Computed values

MgCd2Se3 (P1, no. 1), Se-site Bi (site 1 of 6), sublattice concentration 1/12
functional: GAM
remark: doubtful: the moment doesn't fit the electron count, so bands are partly filled on this k-mesh
total spin moment per cell: 0.776 μB
highest spin magnetic moment among all atomic sites: 0.244 μB

Ca2Sb2O7 (Fd-3m), neutral Ca-on-Sb antisite, 44-atom cell
functional: LDA
remark: doubtful: a missing or small moment may come from starting with too little spin, or none
total spin moment per cell: 0.000 μB
highest spin magnetic moment among all atomic sites: 0.000 μB

K2H2VOF5 (C2/c), Mn substituting for V, 1 in 4
functional: PBEsol
total spin moment per cell: 10 μB
highest spin magnetic moment among all atomic sites: 3.767 μB

CuAlSnSe4 (I-4, no. 82), Sn-site Bi, sublattice concentration 1/5
functional: LDA
remark: doubtful
total spin moment per cell: 0.006 μB
highest spin magnetic moment among all atomic sites: 0.000 μB

Sn7ZnO8 (Amm2, no. 38), Sn-site Cu (site 2 of 5), sublattice concentration 1/14
functional: r2SCAN+D3(BJ)
total spin moment per cell: 1 μB
highest spin magnetic moment among all atomic sites: 0.642 μB

open-framework Si (Si24) (Cmcm, no. 63), substitutional Na (site 2 of 3), sublattice concentration 1/36
functional: PBEsol
total spin moment per cell: 1 μB
highest spin magnetic moment among all atomic sites: 0.167 μB

YAlCO (R-3m, no. 166), neutral vacant Al site, supercell size: 32 atoms
functional: PBEsol
remark: doubtful
total spin moment per cell: 0.123 μB
highest spin magnetic moment among all atomic sites: 0.018 μB

MgCdSeTe (R3m, no. 160), Cd-site Bi, sublattice concentration 1/16
functional: r2SCAN
remark: doubtful: the moment doesn't fit the electron count, so bands are partly filled on this k-mesh
total spin moment per cell: 0.750 μB
highest spin magnetic moment among all atomic sites: 0.228 μB

LaCuO3 (Ama2, no. 40), La-site Ca, sublattice concentration 1/8
functional: r2SCAN
total spin moment per cell: 1 μB
highest spin magnetic moment among all atomic sites: 0.406 μB

CaCrF6 (R-3, no. 148), neutral vacant F site, supercell size: 32 atoms
functional: r2SCAN+rVV10
total spin moment per cell: 9 μB
highest spin magnetic moment among all atomic sites: 2.240 μB

In3GaAs4 (P-4m2, no. 115), In-site Zn (site 3 of 3), sublattice concentration 1/12
functional: PBEsol
remark: doubtful
total spin moment per cell: 0.430 μB
highest spin magnetic moment among all atomic sites: 0.047 μB

Cs2GeI4 (I4/mmm, no. 139), neutral Ge antisite on the I site (next to 2 Ge), supercell size: 35 atoms
functional: HSE06
total spin moment per cell: 1 μB
highest spin magnetic moment among all atomic sites: 0.372 μB

tetragonal BaMoO4, Ba-site Na, sublattice concentration 1/4
functional: r2SCAN
total spin moment per cell: 1 μB
highest spin magnetic moment among all atomic sites: 0.107 μB

CsK4CuO2Se (P4/mmm, no. 123), O-site As, sublattice concentration 1/8
functional: LDA
total spin moment per cell: 1 μB
highest spin magnetic moment among all atomic sites: 0.476 μB

Rb2KRhCl6 (P-3m1, no. 164), neutral interstitial Rh, supercell size: 30 atoms
functional: r2SCAN+D3(BJ)-ATM
total spin moment per cell: 1 μB
highest spin magnetic moment among all atomic sites: 0.388 μB

W2Mo2S5Te3 (P3m1), Sc substituting for W (next to 6 S), 1 in 6
functional: N12
remark: doubtful
total spin moment per cell: 0.013 μB
highest spin magnetic moment among all atomic sites: 0.002 μB

α-V2O5, vanadium-site Mn, 12.5% Mn doping
functional: GAM
total spin moment per cell: 2 μB
highest spin magnetic moment among all atomic sites: 1.968 μB

Mo3SnS5Se3 (P3m1, no. 156), neutral Se antisite on the Mo site (next to 6 S), supercell size: 36 atoms
functional: rVV10
remark: doubtful
total spin moment per cell: 0.228 μB
highest spin magnetic moment among all atomic sites: 0.084 μB

Y6ScGaN8 (R-3m, no. 166), neutral vacant Y site (site 3 of 3), supercell size: 48 atoms
functional: r2SCAN+D3(BJ)-ATM
remark: doubtful: the moment doesn't fit the electron count, so bands are partly filled on this k-mesh
total spin moment per cell: 2.232 μB
highest spin magnetic moment among all atomic sites: 0.377 μB

Mg2GeSiN4 (Pmn21, no. 31), Si-site Bi, sublattice concentration 1/4
functional: LDA
total spin moment per cell: 0.969 μB
highest spin magnetic moment among all atomic sites: 0.276 μB

CuFe2S3 (Pnma, no. 62), S-site Cl (next to 2 Cu and 2 Fe), sublattice concentration 1/12
functional: PBEsol
remark: doubtful
total spin moment per cell: 0.074 μB
highest spin magnetic moment among all atomic sites: 1.097 μB
spin polarization P close to the Fermi level: -1.14 %

ZrO2 (P42/nmc, no. 137), Zr-site W, sublattice concentration 1/8
functional: PBEsol+SOC
total spin moment per cell: 1.967 μB
highest spin magnetic moment among all atomic sites: 1.444 μB
max. abs. orbital moment on a single atom: 0.229 μB

AgCuF6 (P312, no. 149), neutral vacant F site, supercell size: 24 atoms
functional: r2SCAN
total spin moment per cell: 1 μB
highest spin magnetic moment among all atomic sites: 1.052 μB

Sc2GaAl2N5 (R3m), neutral Sc vacancy (site 2 of 2), 40-atom cell
functional: HSEsol
remark: doubtful
total spin moment per cell: 0.251 μB
highest spin magnetic moment among all atomic sites: 0.275 μB